Q: What does HSE give for K at an interstitial site (K(i)) in HfO4Zr (P21) (ordered alloy) (remark: this charge state isn't settled)?
A: The distance from the K atom to its nearest neighbour, O (charge -1) is 2.27 Å, the distance from the K atom to its nearest neighbour, O (charge -4) is 2.23 Å and the distance from the K atom to its nearest neighbour, O (charge -5) is 2.23 Å.

Q: What does HSE give for a substitutional K impurity at the Ga site (KGa) in corundum-type Ga2O3?
A: The distance from the K atom to its nearest neighbour, O (charge -2) is 2.21 Å and the displacement of the K atom from the lattice site (charge -2) is 0.40 Å.